Q: What does rev-vdW-DF2 give for PF<sub>3</sub> on Rh(111) (supercell area of 1.01 nm²)?
A: The work function at a coverage of 1.0 per nm² is 5.52 eV, the layer-averaged Bader charge of the adsorbates at a surface density of 1.0 nm⁻² is 0.08 e, the work function at a coverage of 2.0 per nm² is 5.57 eV, the layer-averaged Bader charge of the adsorbates at a surface density of 2.0 nm⁻² is 0.08 e, the work function at a coverage of 3.0 per nm² is 5.61 eV and the layer-averaged Bader charge of the adsorbates at a surface density of 3.0 nm⁻² is 0.09 e.

Task: estimate the RPBE result for a regular Al-O bond near the interface of amorphous Al2O3 on amorphous In3GaZn2O8 (0.0 Å into the amorphous Al2O3 from interface 1, total charge 0, reaction: among the atoms of Al-O + HF, a step that breaks Zn-O, Zn-O, O-H, O-Al and Al-O and forms Ga-O, Zn-O, Zn-O, Zn-O, O-H and Al-O) (remark: one path at one site in one model; may include a change elsewhere in the stack; not checked against measurements).
Answer: relative energy of the initial state (zero: separated neutral site and HF gas molecule) 0.41 eV and ΔE<sub>FS</sub> vs. neutral site + HF(g) 0.26 eV

Task: estimate the transition-state theory on RPBE//r2SCAN+rVV10 result for the reaction H* + H* → H2(g) (recombinative desorption) at neighbouring atoms of two dimers in one row (Si-H and Si-H) on otherwise clean (2×1)-Si(001) with a lone P atom right below the active site (2.36 nm² supercell) (remark: r2SCAN+rVV10 missed its lab check on barriers; a bare dimer is flat rather than buckled in some state; its electronic state is in doubt).
Answer: log10[k(400 °C)/s⁻¹] -4.0, log10[k(600 °C)/s⁻¹] 0.0, log10[k(800 °C)/s⁻¹] 2.6 and log10[k(1000 °C)/s⁻¹] 4.3

Task: estimate the HSE06 on r2SCAN geometries result for a Ga atom (bonded to 4 O; 3.52 Å from the defect) at an O vacancy holding one H (charge +1; as H on metal; the missing O was bonded to 1 In, 1 Ga and 1 Zn; nearest metals Ga at 1.6 Å, Zn at 2.1 Å, In at 2.5 Å, Zn at 3.0 Å and In at 3.6 Å) in low-density a-InGaZnO<sub>4</sub> (ρ = 5.24 g/cm³) (remark: such values missed their lab check; a learned potential made the glass).
Answer: NQCC C_Q for Ga-71 11.4 MHz

Task: estimate the DFT (r2SCAN) result for B-doped monoclinic HfO<sub>2</sub> (P21/c) with B on 12.5% of cation sites and charge-compensating vacancies on 3.12% of O sites (zero external stress, random alloy modelled by one Hf<sub>28</sub>B<sub>4</sub>O<sub>62</sub> SQS) (remark: not checked against measurements).
Answer: mean optical dielectric constant 4.25

Q: What does r2SCAN with HSE06 band edges give for Pt at an interstitial site (Pt<sub>i</sub>) in β-gallia in C2/m (remark: a lower state may be missing)?
A: The zero-phonon energy for hole capture at a centre of charge 0 is 2.34 eV, the reorganisation energy λ for hole capture by a centre of charge 0 is 0.96 eV, the ⟨ħω⟩ (h⁺ capture, initial q = 0) is 50 meV, the Huang–Rhys factor (lower bound) for hole capture in the 0 charge state is 19.3, the classical nonradiative hole-trapping barrier (defect charge 0 before capture) is 0.50 eV and the free-to-bound emission linewidth at 300 K (hole capture in charge state 0) is 0.60 eV.

Q: What does r2SCAN + Kubo-Greenwood on PBEsol geometries give for anti-site disordering in pentamolybdenum trisilicide in I4/mcm (long-range order parameter S = 0.76, with 1 fully ordered and 0 fully disordered, static lattice, directionally averaged) (remark: not checked against measurements)?
A: The ρ<sub>res</sub> is 141 μΩ cm.

Task: estimate the HSE06 + Boltzmann transport with a constant mean free path result for LuNi<sub>4</sub>Sn in F-43m (relaxed using the r2SCAN functional) (remark: the same calculation in r2SCAN missed its lab check).
Answer: Hall carrier concentration n<sub>H</sub> at 295 K (from the magnitude of the mean R<sub>H</sub>) 3.06 ×10²² cm⁻³ and μ<sub>H</sub>/λ at 295 K (mean free path λ in nm) 1.34 cm² V⁻¹ s⁻¹

Q: What does hybrid DFT (HSE06) give for nitrogen substituting for oxygen in amorphous indium gallium zinc oxide (In:Ga:Zn = 10:1:1) (at an O site with original In–O bond lengths of 2.09, 2.15, 2.26 and 2.42 Å) (remark: a learned potential made the glass; not checked against measurements, and a related check on crystals missed; a single hole may be bound too weakly; one site in one model)?
A: The (0/1-) thermodynamic transition level below the conduction band edge is 0.65 eV and the (0/1-) thermodynamic transition level above the valence band edge is 1.38 eV.

Q: What does LC-ωPBE-D3(BJ)/SMD//B3LYP-D4 with no outer waters and a literature proton hydration energy give for the aqueous equilibrium [CoF5(H2O)]²⁻ ⇌ [CoF5(OH)]³⁻ + H⁺ (remark: the same calculation in ωB97M-V/SMD missed its lab check; the method's mean absolute error on like measurements is 4.1 log units; a species may have a lower form)?
A: The pK_a at 25 °C is 15.0.

Task: estimate the DFT (r2SCAN) result for a complex of substitutional Sn on the Si site and a vacant O site (Sn<sub>Si</sub>–Va<sub>O</sub>) in alpha-quartz silicon dioxide in P3<sub>2</sub>21 (charge +2, atom: Sn with 5 O at 1.88 to 2.44 Å, part of the defect).
Answer: net Bader charge on Sn in the ground state 2.49 e

Task: estimate the a mean-field microkinetic model on optB88-vdW//rev-vdW-DF2 (worse than guessing on published processes) result for thermal ALD of IrAl on Al/Ir-terminated IrAl(110) from Ir(C2H4)2Cp, then Al(C2H5)3 (doses: 10 Pa for 2 s then 100 Pa for 10 s, with 5 s purges) (remark: this model missed its lab check; the model has no sink for the precursor's carbon, so any that stays limits growth; no growth of IrAl, with solid C favoured; that may be false, as this functional puts deposition too far uphill).
Answer: net Al atom uptake per ALD cycle at 300 °C 0.00 atoms/nm², net Ir atom uptake per ALD cycle at 300 °C 0.00 atoms/nm², net Al atom uptake per ALD cycle at 400 °C 0.00 atoms/nm² and net Ir atom uptake per ALD cycle at 400 °C 0.00 atoms/nm²

Task: estimate the r2SCAN on r2SCAN+rVV10 geometries result for adsorbed atomic O on hydroxylated monoclinic HfO2(-111), with 2.3 terminal OH and 2.3 bridging OH per nm² (coverage 0.76 per nm²).
Answer: E<sub>vac</sub>(with adsorbate) − E<sub>vac</sub>(without adsorbate) 0.00 eV

Task: estimate the r2SCAN+rVV10 result for an F atom (in F5Mo; bonded to Mo) of the adsorbed product of the step MoF6 → MoF5* + F* on adsorbate-free Al (111) facet (adsorbate coverage of 0.91 per nm²) (remark: the product may have lower forms).
Answer: bond distance R(F–Mo) 1.90 Å and height h above the top non-H atom of the adsorbate-free slab 4.1 Å

Q: What does PW6B95-D3(BJ)//ωB97X-D3(BJ) give for the gas-phase reaction Hf(CH3)2Cp2 + SiF(OSiH3)3 → Hf(CH3)Cp2F + Si(CH3)(OSiH3)3 (second reactant: a molecular model of a fluoride; surface modeled: silica) (remark: not checked against measurements)?
A: The ΔH‡(298 K) relative to separated reactants on the singlet surface is 65.4 kJ/mol.

Q: What does RPBE give for atomic Ti adsorbed on the Si-terminated (111) surface of TiSi<sub>2</sub> (Strukturbericht C54) (ideal cut, with a the shortest axis and c the longest) (remark: the same calculation in r2SCAN missed its lab check on pure metals' adatoms; a lower path may exist; uses lower magnetic states in which it wasn't relaxed; another, rearranged cut of this plane is lower; the path runs obliquely to this direction)?
A: The migration energy E<sub>m</sub> for motion along [-110] is 1.55 eV, the total activation energy of diffusion (E<sub>form</sub> + E<sub>mig</sub>) in the [-110] direction, stoichiometric crystal at 300 °C is 2.80 eV, the barrier height for migration crosswise to [-110] is 1.55 eV and the activation energy for diffusion perpendicular to [-110] (formation + migration), stoichiometric crystal at 300 °C is 2.80 eV.

Q: What does scalar-relativistic Hartree-Fock give for a pair of neutral Cd and Os atoms in vacuum (ΔE = E<sub>pair</sub> − ΣE_atom, lowest electronic state identified) (remark: not checked against measurements)?
A: The interatomic potential energy U(r) at r = 0.4 Å is 8106.8 eV, the interatomic potential energy U(r) at r = 0.45 Å is 5606.6 eV, the interatomic potential energy U(r) at r = 0.5 Å is 3992.9 eV, the interatomic potential energy U(r) at r = 0.6 Å is 2181.9 eV, the interatomic potential energy U(r) at r = 0.7 Å is 1253.5 eV and the interatomic potential energy U(r) at r = 0.8 Å is 734.2 eV.

Task: estimate the hybrid DFT (HSE06) result for complex of one oxygen vacancy and 2 fluorine atoms near the a-Al<sub>2</sub>O<sub>3</sub>/a-InGaZnO<sub>4</sub> interface (z = 1.2 Å into amorphous Al<sub>2</sub>O<sub>3</sub>, with z = 0 at interface 1) (remark: one site in one model).
Answer: net spin moment of the cell at charge 0 0.00 μB

Q: What does B2GP-PLYP-D3(BJ)//ωB97X-D3(BJ) give for the gas-phase reaction e + MgCl(SH) → Mg(SH) + Cl⁺ + 2e (remark: not checked against measurements)?
A: The E<sub>th</sub> (thermochemical, 0 K) is 17.57 eV.

Q: What does DFT (r2SCAN) give for an O atom (bonded to 1 Ga and 3 Zn; 3.00 Å from the defect) at interstitial H (charge -1; as H on metal; nearest metals Ga at 1.6 Å, Zn at 1.9 Å, Zn at 2.6 Å, Ga at 2.7 Å and Ga at 3.1 Å) in amorphous phase of In-Ga-Zn-O with 1:3:6 cation stoichiometry (remark: not checked against measurements; a learned potential made the glass; usually not the lowest form at this charge; without the cell's charged background, about 0.2 eV higher per unit of positive charge; with the core hole its sign may differ)?
A: The initial-state oxygen 1s core-electron binding energy minus its mean value in the film without defects is 0.16 eV and the initial-state chemical shift of the O 1s XPS binding energy from the same atom's defect-free value is 0.06 eV.

Task: estimate the optB88-vdW//rev-vdW-DF2 result for the surface reaction MoO<sub>2</sub>(NH)Br<sub>2</sub>(ads) → MoO<sub>2</sub>(HBr)NBr(ads) on Mo/N-terminated β-Mo<sub>2</sub>N(001) (remark: this method puts whole depositions too far uphill).
Answer: ΔE<sub>r</sub> (each adsorbed species calculated separately) 1.40 eV

Task: estimate the DFT-PBEsol result for Zr on Cu's site at the 1/2⟨110⟩ 60° dislocation in Cu in Fm-3m (Burgers vector 1/2⟨110⟩, line along ⟨110⟩, glide plane (111), one defect per 7.6 Å of line) (remark: the same calculation in r2SCAN missed its lab check).
Answer: defect–dislocation binding energy, positive for attraction 0.55 eV

Q: What does CCSD(T)//ωB97X-D3(BJ) give for the gas-phase dissociative ionization e⁻ + nPr → C3H6 + H⁺ + 2 e⁻ (parent molecule: propyl radical) (remark: not checked against measurements)?
A: The E<sub>th</sub> (thermochemical, 0 K) is 14.97 eV.

Q: What does r2SCAN+rVV10 give for monoclinic (P21/c) Hf0.5Zr0.5O2 with Sn on 6.25% of the cation sites and uncompensated vacancies on 1.56% of the O sites (stress-free, one quasi-random Hf15Zr15Sn2O63 cell) (remark: not checked against measurements)?
A: The shortest lattice parameter of the pseudocubic cell is 5.095 Å, the intermediate edge length of the pseudocubic cell is 5.209 Å and the longest edge of the pseudocubic cell is 5.276 Å.